{"formula": "Hf2GeSi3N8", "sg": "Pm", "xc": "vdW-DF", "remark": "doubtful", "hole effective mass m_h* harmonically averaged over directions [m₀]": 2.088}
{"formula": "Na6AuAgO4", "sg": "Cmmm", "xc": "r2SCAN", "hole effective mass m_h* harmonically averaged over directions [m₀]": 4.438}
{"formula": "LiCuClBr", "sg": "P3m1", "xc": "WC", "remark": "doubtful", "hole effective mass m_h* harmonically averaged over directions [m₀]": 1.180}
{"formula": "Sn2BiNbO6", "sg": "R3", "case": "two-dimensional crystal, 2-layer stack", "xc": "r²SCAN+rVV10", "hole effective mass m_h* harmonically averaged over directions [m₀]": 0.665}